Simulation summary

formula & space group & case & theory & result \\
\hline
2H-AgNiO2 & P63/mmc & - & r²SCAN & spin polarization near E_F 99.57 % \\
ordered Ta0.5Nb0.5C & P-1 & H_i^0 center, 32-atom cell & r²SCAN & maximum host-atom displacement Δr_max 0.169 Å \\
CoNi3Ge2Si2 & Amm2 & Pt_Co center, 1 in 4 & PBEsol & density of states within about 0.4 eV of the Fermi energy 0.240 states/eV per atom \\
MgZr4N5 & I4/m & - & MACE-MPA-0 (machine-learned potential) & formation energy -1.62 eV atom⁻¹ \\